Simulation summary

[r2SCAN ΔSCF on HSE06 geometries] SiO2 on polar-face GaN, Ga atom (bonded to 3 N at 1.93 to 1.99 Å and 1 O at 1.96 Å; bonded to the added O; 0.8 Å into the GaN from the interface at the Ga face (0001) of GaN) at a Ga dangling bond (backed by three N) with added O (charge -1; 0.2 Å into the GaN from the interface at the Ga face (0001) of GaN) in a stack (remark: atoms' shifts narrowly missed their lab check; one small model of the interface): ΔBE (Ga 2p, same atom, with defect minus without) = 0.07 eV
[HSE06 ΔSCF on r2SCAN geometries] amorphous Ga-Zn oxide (Ga:Zn = 5:1), Ga atom (neighbours O at 1.88, 1.95, 2.03 and 2.11 Å; H at 1.55 Å; nearest metal Ga at 3.03 Å; 1.55 Å from the defect) at interstitial H (charge -1; as H on metal; nearest metals Ga at 1.6 Å, Ga at 2.7 Å, Ga at 3.2 Å, Ga at 3.2 Å and Zn at 3.4 Å) (remark: not checked against measurements; a learned potential made the glass; usually not the lowest form at this charge; includes a lasting rearrangement of the glass; without the cell's charged background, about 0.2 eV higher per unit of positive charge): Ga 2p BE shift vs. mean Ga BE of the defect-free film = -0.66 eV
[r2SCAN ΔSCF] amorphous phase of In-Ga-Zn-O with 1:1:4 cation stoichiometry, Ga atom (neighbours O at 1.83, 1.84 and 1.86 Å; H at 1.65 Å; nearest metal Zn at 3.08 Å; 1.65 Å from the defect) at an O vacancy holding one H (charge +1; as H on metal; the missing O was bonded to 1 Ga and 2 Zn; nearest metals Ga at 1.8 Å, Zn at 2.1 Å, Zn at 2.8 Å, Zn at 3.2 Å and Zn at 3.3 Å) (remark: not checked against measurements; a learned potential made the glass; without the cell's charged background, about 0.2 eV higher per unit of positive charge): Ga 2p BE shift vs. mean Ga BE of the defect-free film = 0.61 eV
[r2SCAN ΔSCF] non-crystalline Ga2O3, Ga atom (neighbours O at 1.91, 1.91, 1.92 and 1.99 Å; H at 1.64 Å; nearest metal Ga at 2.75 Å; 1.64 Å from the defect) at an O vacancy with one H 2.6 Å away (charge -1; as H on metal; the missing O was bonded to 4 Ga; the metals nearest to the vacant site are Ga at 1.5 Å, Ga at 1.8 Å, Ga at 2.3 Å, Ga at 2.3 Å and Ga at 3.3 Å) (remark: not checked against measurements; a learned potential made the glass; metals trap two of the electrons; without the cell's charged background, about 0.2 eV higher per unit of positive charge): Ga 2p BE shift vs. mean Ga BE of the defect-free film = -0.27 eV
[r2SCAN ΔSCF] zinc-blende gallium arsenide, As–Ga complex (As_Ga–Ga_As), charge 0, atom: Ga with 3 Ga at 2.38 to 2.39 Å and 1 As at 2.49 Å, part of the defect (remark: such values missed their lab check, which had only other elements; one k-point can split like atoms by about 0.3 eV): ΔBE(Ga 2p) vs. defect-free bulk = -1.13 eV, initial-state contribution to the Ga 2p core-level shift relative to the perfect crystal = -0.87 eV, final-state term of the Ga 2p CLS (referenced to the defect-free bulk) = -0.26 eV
[HSE06 ΔSCF on r2SCAN geometries] a-GaZnO (Ga:Zn = 1:2), Ga atom (neighbours O at 1.80, 1.86 and 1.89 Å; H at 1.61 Å; nearest metal Zn at 2.52 Å; 1.61 Å from the defect) at an O vacancy holding one H (charge +1; as H on metal; the missing O was bonded to 2 Ga and 1 Zn; nearest metals Ga at 2.1 Å, Zn at 2.3 Å, Ga at 2.4 Å, Ga at 3.0 Å and Zn at 3.2 Å) (remark: not checked against measurements; a learned potential made the glass; includes a lasting rearrangement of the glass; without the cell's charged background, about 0.2 eV higher per unit of positive charge): Ga 2p BE shift vs. mean Ga BE of the defect-free film = 0.15 eV
[HSE06 ΔSCF on r2SCAN geometries] amorphous phase of In-Ga-Zn-O with 1:4:1 cation stoichiometry, Ga atom (neighbours O at 1.78, 1.86 and 1.89 Å; H at 1.53 Å; nearest metal Zn at 3.21 Å; 1.53 Å from the defect) at an O vacancy holding one H (charge -1; as H on metal; the missing O was bonded to 3 Ga; nearest metals Ga at 1.6 Å, Ga at 1.7 Å, Ga at 2.1 Å, Ga at 3.4 Å and Ga at 3.5 Å) (remark: not checked against measurements; a learned potential made the glass; metals trap two of the electrons, and in HSE06 such forms are almost never as stable as charge +1; without the cell's charged background, about 0.2 eV higher per unit of positive charge): Ga 2p BE shift vs. mean Ga BE of the defect-free film = -0.56 eV
[HSE06 ΔSCF on r2SCAN geometries] amorphous In-Ga-Zn oxide (In:Ga:Zn = 1:3:6), Ga atom (neighbours O at 1.79, 1.90, 1.91 and 1.94 Å; nearest metal Ga at 2.81 Å; 2.4 Å from the defect) at an O vacancy (charge +2; the missing O was bonded to 1 Ga and 2 Zn; nearest metals Zn at 1.8 Å, Ga at 2.4 Å, Zn at 2.5 Å, Zn at 2.7 Å and Ga at 2.8 Å) (remark: not checked against measurements; a learned potential made the glass; includes a lasting rearrangement of the glass; without the cell's charged background, about 0.2 eV higher per unit of positive charge): Ga 2p BE shift vs. mean Ga BE of the defect-free film = 0.77 eV
[LAK ΔSCF on r2SCAN geometries] a-InGaO (In:Ga = 1:5), nearest metal to an H on metal at an O vacancy holding one H (charge +1) (remark: not checked against measurements; a learned potential made the glass; without the cell's charged background, about 0.2 eV higher per unit of positive charge; some sites aren't minima in HSE06; some sites include a lasting rearrangement of the glass): mean Ga 2p core-level binding-energy shift over 24 Ga sites (relative to the Ga mean in the defect-free film) = 0.09 eV, lowest Ga 2p chemical shift from the mean gallium binding energy in the defect-free film (24 sites where the atom is gallium) = -0.51 eV, highest gallium 2p binding-energy shift among the 24 sites occupied by gallium, with that element's mean in the defect-free film taken as zero = 0.84 eV, Ga 2p core-level binding energy shift relative to the Ga average in the defect-free film, averaged over the 16 sites bonded to 3 O and 1 H = 0.07 eV, Ga 2p core-level binding energy shift relative to the Ga average in the defect-free film, averaged over the 8 sites bonded to 4 O and 1 H = 0.11 eV
[HSE06 ΔSCF] epitaxial Al0.25Ga0.75N constrained to the in-plane lattice of its GaN(0001) substrate, Ga atom (bonded to 3 N at 1.86 to 1.87 Å; 2.4 Å from the defect's centre; 3.4 Å into the GaN from the interface at the Ga face (0001) of GaN) at an N vacancy (charge +3; 4.2 Å into the GaN from the interface at the Ga face (0001) of GaN) in a stack (remark: atoms' shifts narrowly missed their lab check; one small model of the interface; the alloy is an ordered stand-in): ΔBE (Ga 2p, same atom, with defect minus without) = 1.95 eV
[r2SCAN ΔSCF] amorphous phase of In-Ga-Zn-O with 1:3:2 cation stoichiometry, Ga atom (with a share of the trapped electrons; neighbours O at 1.85, 2.01 and 2.08 Å; nearest metal Zn at 2.57 Å; 1.59 Å from the defect) at an O vacancy with one H 2.1 Å away (charge -1; as H on metal; the missing O was bonded to 1 In, 1 Ga and 1 Zn; the metals nearest to the vacant site are Zn at 1.5 Å, Ga at 1.6 Å, In at 2.4 Å, Ga at 3.1 Å and Zn at 3.3 Å) (remark: not checked against measurements; a learned potential made the glass; the structure isn't a minimum in HSE06; metals trap two of the electrons, and in HSE06 such forms are almost never as stable as charge +1; without the cell's charged background, about 0.2 eV higher per unit of positive charge): Ga 2p BE shift vs. mean Ga BE of the defect-free film = -0.49 eV
[r2SCAN ΔSCF] amorphous In-Ga-Zn oxide (In:Ga:Zn = 3:2:1), Ga atom (with a share of the trapped electrons; neighbours O at 1.94, 2.00, 2.05 and 2.10 Å; nearest metal In at 2.64 Å; 1.66 Å from the defect) at an O vacancy with one H 2.9 Å away (charge -1; as H on metal; the missing O was bonded to 1 In, 1 Ga and 2 Zn; the metals nearest to the vacant site are Ga at 1.7 Å, In at 1.9 Å, Zn at 2.2 Å, Zn at 2.3 Å and In at 3.6 Å) (remark: not checked against measurements; a learned potential made the glass; it may ionize in a larger cell; metals trap two of the electrons, and in HSE06 such forms are almost never as stable as charge +1; without the cell's charged background, about 0.2 eV higher per unit of positive charge): Ga 2p BE shift vs. mean Ga BE of the defect-free film = 0.07 eV
[HSE06 ΔSCF on r2SCAN geometries] a-InGaO (In:Ga = 2:1), Ga atom (neighbours O at 1.81, 1.86, 1.92 and 1.97 Å; nearest metal Ga at 2.85 Å; 3.72 Å from the defect) at an O vacancy (charge +2; the missing O was bonded to 2 In and 1 Ga; nearest metals Ga at 2.0 Å, In at 2.3 Å, In at 2.5 Å, Ga at 2.7 Å and In at 3.0 Å) (remark: not checked against measurements; a learned potential made the glass; without the cell's charged background, about 0.2 eV higher per unit of positive charge): Ga 2p BE shift vs. mean Ga BE of the defect-free film = 0.42 eV
[HSE06 ΔSCF on r2SCAN geometries] a-GaZnO (Ga:Zn = 2:1), Ga atom (with a share of the trapped electrons; neighbours O at 1.85, 1.92 and 1.97 Å; nearest metal Ga at 2.37 Å; 1.68 Å from the defect) at an O vacancy (charge 0; the missing O was bonded to 3 Ga; nearest metals Ga at 1.6 Å, Ga at 1.7 Å, Zn at 3.4 Å, Zn at 3.4 Å and Ga at 3.5 Å) (remark: not checked against measurements; a learned potential made the glass; includes a lasting rearrangement of the glass): Ga 2p BE shift vs. mean Ga BE of the defect-free film = -0.24 eV
[LAK ΔSCF on r2SCAN geometries] amorphous phase of In-Ga-Zn-O with 3:1:1 cation stoichiometry, Ga atom (with a share of the trapped electrons; neighbours O at 1.86, 1.93 and 1.93 Å; nearest metal Ga at 2.45 Å; 2.62 Å from the defect) at interstitial H (charge -1; as a hydroxyl; nearest metals Zn at 2.5 Å, In at 2.6 Å, In at 2.6 Å, Ga at 2.6 Å and In at 2.9 Å) (remark: not checked against measurements; a learned potential made the glass; metals trap two of the electrons, and in HSE06 such forms are almost never as stable as charge +1; includes a lasting rearrangement of the glass; without the cell's charged background, about 0.2 eV higher per unit of positive charge): Ga 2p BE shift vs. mean Ga BE of the defect-free film = -0.49 eV
[HSE06 ΔSCF on r2SCAN geometries] diamond-cubic germanium (Fd-3m, #227), Ga–vacancy pair (Ga_Ge–V_Ge), at the measured lattice, charge -3, atom: Ga with 3 Ge at 2.42 to 2.43 Å, part of the defect (remark: such values missed their lab check, which had only other elements; one k-point can split like atoms by about 0.3 eV; less sure, as charge may have moved towards the hole): Ga 2p core-level shift with respect to Ga_Ge in the -1 charge state = 0.29 eV
[HSE06 ΔSCF on r2SCAN geometries] a-GaZnO (Ga:Zn = 1:1), Ga atom (with a share of the trapped electrons; neighbours O at 1.86, 1.91 and 1.93 Å; nearest metal Zn at 2.43 Å; 1.45 Å from the defect) at an O vacancy (charge 0; the missing O was bonded to 1 Ga and 2 Zn; nearest metals Ga at 1.4 Å, Zn at 1.5 Å, Zn at 1.8 Å, Ga at 3.3 Å and Ga at 3.4 Å) (remark: not checked against measurements; a learned potential made the glass): Ga 2p BE shift vs. mean Ga BE of the defect-free film = -0.02 eV
[r2SCAN ΔSCF on HSE06 geometries] β-phase Ga2O3(-201) with an amorphous Al2O3 overlayer, Ga atom (bonded to 5 O at 1.95 to 2.23 Å and 1 Ga at 2.61 Å; 1.9 Å from the defect's centre; 2.1 Å into the β-Ga2O3 from the interface) at an O vacancy (charge 0; 0.8 Å into the β-Ga2O3 from the interface) in a stack (remark: atoms' shifts narrowly missed their lab check; one small model of the interface; the glass has partly ordered): ΔBE of the Ga 2p level relative to the mean β-Ga2O3 line without the defect = -0.31 eV
[PBEsol ΔSCF on HSE06 geometries] Si3N4 on polar-face Al0.25Ga0.75N, Ga atom (bonded to 3 N at 1.94 to 1.98 Å; 1.9 Å from the defect's centre; 4.0 Å into the Al0.25Ga0.75N from the interface at the N face (000-1) of Al0.25Ga0.75N) at an N vacancy (charge +1; 3.3 Å into the Al0.25Ga0.75N from the interface at the N face (000-1) of Al0.25Ga0.75N) in a stack (remark: atoms' shifts narrowly missed their lab check; one small model of the interface): shift in the gallium 2p core-electron binding energy from its mean inside the pristine Al0.25Ga0.75N = 0.43 eV, initial-state contribution to the Ga 2p core-level shift relative to the mean line position inside defect-free Al0.25Ga0.75N = 0.85 eV, final-state shift ΔE_fin(Ga 2p) relative to the defect-free Al0.25Ga0.75N interior mean = -0.42 eV
[r2SCAN ΔSCF on HSE06 geometries] Si3N4 on polar-face GaN, Ga atom (bonded to 3 N at 1.98 to 2.06 Å and 1 Ga at 2.61 Å; 1.8 Å from the defect's centre; 6.1 Å into the GaN from the interface at the Ga face (0001) of GaN) at an N vacancy (charge -1; 6.0 Å into the GaN from the interface at the N face (000-1) of GaN) in a stack (remark: atoms' shifts narrowly missed their lab check; one small model of the interface): shift in the gallium 2p core-electron binding energy from its mean inside the pristine GaN = -0.90 eV
[HSE06 ΔSCF on r2SCAN geometries] amorphous In-Ga-Zn oxide (In:Ga:Zn = 2:3:1), Ga atom (neighbours O at 1.82, 1.83 and 1.86 Å; H at 1.64 Å; nearest metal Ga at 3.01 Å; 1.64 Å from the defect) at an O vacancy holding two H (charge +2; as one H on metal and a hydroxyl; the missing O was bonded to 1 In and 2 Ga; nearest metals Ga at 1.9 Å, In at 1.9 Å, Ga at 3.1 Å, Ga at 3.2 Å and Ga at 3.6 Å) (remark: not checked against measurements; a learned potential made the glass; includes a lasting rearrangement of the glass; without the cell's charged background, about 0.2 eV higher per unit of positive charge): Ga 2p BE shift vs. mean Ga BE of the defect-free film = 0.39 eV
[LAK ΔSCF on r2SCAN geometries] a-InGaO (In:Ga = 1:2), nearest metal to an H on metal at an O vacancy holding two H (charge +2) (remark: not checked against measurements; a learned potential made the glass; without the cell's charged background, about 0.2 eV higher per unit of positive charge; some sites aren't minima in HSE06; some sites include a lasting rearrangement of the glass): mean Ga 2p core-level binding-energy shift over 8 Ga sites (relative to the Ga mean in the defect-free film) = 0.21 eV, lowest Ga 2p chemical shift from the mean gallium binding energy in the defect-free film (8 sites where the atom is gallium) = -0.04 eV, highest gallium 2p binding-energy shift among the 8 sites occupied by gallium, with that element's mean in the defect-free film taken as zero = 0.52 eV, Ga 2p core-level binding energy shift relative to the Ga average in the defect-free film, averaged over the 4 sites bonded to 3 O and 1 H = 0.20 eV, Ga 2p core-level binding energy shift relative to the Ga average in the defect-free film, averaged over the 4 sites bonded to 4 O and 1 H = 0.23 eV